Formula  Symmetry  System  Functional  Remark  Result
cubic columbium carbide  F-43m  -  DFT-PBE  -  N(E) within ~0.2 eV of E_F 0.488 states/eV per atom; Fermi-surface average of v_F 5.412 10⁵ m/s
Zr2Ag intermetallic  -  (001) slab, about 12 Å thick, with Hf for the outermost Zr  optB86b-vdW  -  N(E) within ~0.2 eV of E_F 1.552 states/eV per atom
trigonal cobaltous iodide  P-3m1  two-dimensional (2D) nanosheet, 1 layer  rev-vdW-DF2  -  N(E) within ~0.2 eV of E_F 0.874 states/eV per atom; degree of spin polarisation around E_F 99.10 %; largest on-site spin moment 0.893 μB
hexagonal Mn3Sn intermetallic  P6_3/mmc  (0001) surface plane, 4.2 Å film  DFT-PBEsol  -  N(E) within ~0.2 eV of E_F 1.384 states/eV per atom; degree of spin polarisation around E_F 13.45 %; largest on-site spin moment 2.686 μB
hexagonal Pt2Sn3 intermetallic  P6_3/mmc  (0001) surface plane, 13.0 Å film  DFT-PBE  -  N(E) within ~0.2 eV of E_F 0.432 states/eV per atom
rutile VO2  P42/mnm  (100) surface, 9.1 Å film  DFT (LDA)  doubtful  N(E) within ~0.2 eV of E_F 0.669 states/eV per atom
tetragonal C1 N1 Ti1 Zr1(110) surface  P4/mmm  9.0 Å film  DFT (LDA)  -  N(E) within ~0.2 eV of E_F 0.275 states/eV per atom
monoclinic molybdenum rhenium selenide (MoReSe4)  Cm  two-dimensional (2D) nanosheet, 2 layers  PBE+D3(BJ)  -  N(E) within ~0.2 eV of E_F 0.431 states/eV per atom
ZrTiSi4  P21/m  (010) surface, 3.6 Å film  optB88-vdW  -  N(E) within ~0.2 eV of E_F 0.525 states/eV per atom
ordered PtGe0.5Si0.5  -  (001) slab, about 11 Å thick (on the ordered crystal's own axes), with Pb for the outermost Si  DFT-PBEsol  doubtful  N(E) within ~0.2 eV of E_F 0.262 states/eV per atom
rock-salt TiC  Fm-3m  (001) surface, 4.3 Å film  DFT-PBEsol  -  N(E) within ~0.2 eV of E_F 0.215 states/eV per atom
hexagonal titanium(II) selenide  P6_3/mmc  -  DFT-PBEsol  -  N(E) within ~0.2 eV of E_F 0.558 states/eV per atom
RuB2-type osmium diboride(100) surface  -  5.8 Å film  DFT-r2SCAN  -  N(E) within ~0.2 eV of E_F 0.310 states/eV per atom
trigonal zinc nickel telluride (ZnNiTe2)  P-3m1  (10-10) surface plane, 3.7 Å film  DFT-PBE  -  N(E) within ~0.2 eV of E_F 0.468 states/eV per atom
costibite cobalt sulfoantimonide(100) surface  -  9.0 Å film  DFT-PBEsol  -  N(E) within ~0.2 eV of E_F 0.690 states/eV per atom
Ca2N  R-3m  (11-20) surface, 9.0 Å film  r²SCAN+D4  -  N(E) within ~0.2 eV of E_F 0.296 states/eV per atom